Ga6AlAsSb6 in Imm2, neutral Al antisite on the Sb site (Al_Sb) (site 2 of 3), periodic cell with 28 atoms
functional: r2SCAN
calculated gap between filled and empty levels: 0.000 eV

Cu2ZnSnSe4 in I-42m, Sc incorporated on the Cu sublattice (Sc_Cu), on 1 of 10 sublattice sites
functional: HSE06
calculated gap between filled and empty levels: 0.000 eV

La7Rh3 in P6_3mc, Ir incorporated on the Rh sublattice (Ir_Rh), on 1 of 12 sublattice sites
functional: r²SCAN+rVV10
calculated gap between filled and empty levels: 0.000 eV

CaPtP in Pmc2_1, neutral vacancy on the P sublattice (V_P) (site 2 of 2), periodic cell with 24 atoms
functional: r2SCAN
calculated gap between filled and empty levels: 0.000 eV

ZrSnS3Se in P3m1, La incorporated on the Zr sublattice (La_Zr) (site 2 of 2), on 1 of 6 sublattice sites
functional: mBEEF
calculated gap between filled and empty levels: 0.000 eV

AgAlSnSe4 in Imma, Hg incorporated on the Al sublattice (Hg_Al), on 1 of 4 sublattice sites
functional: LDA
calculated gap between filled and empty levels: 0.000 eV

La5Y3S8 in R-3m, neutral Y antisite on the La site (Y_La) (site 1 of 3), periodic cell with 32 atoms
functional: HSE06
calculated gap between filled and empty levels: 0.000 eV

Zr2N2O in Immm, vanadium incorporated on the Zr sublattice, doped with 25% vanadium, biaxially strained by +3% in the ordered crystal's own (100) plane
functional: GW (G0W0@r²SCAN)
calculated gap between filled and empty levels: 1.397 eV

Bi2Sb4Te9 in P3m1
functional: rVV10
calculated gap between filled and empty levels: 0.061 eV

rutile GeO2 in P42/mnm, B substituting for Ge, 12.5% B
functional: r²SCAN0
calculated gap between filled and empty levels: 2.785 eV
net spin moment of the cell: 1 μB
largest spin moment on one atom: 0.807 μB

In3AlPAs3 in Pm
functional: LDA
calculated gap between filled and empty levels: 0.089 eV

MgZn2O3 in Amm2, Mn incorporated on the Zn sublattice (Mn_Zn) (site 3 of 4), on 1 of 8 sublattice sites
functional: HSE06
calculated gap between filled and empty levels: 1.552 eV
net spin moment of the cell: 5 μB
largest spin moment on one atom: 4.515 μB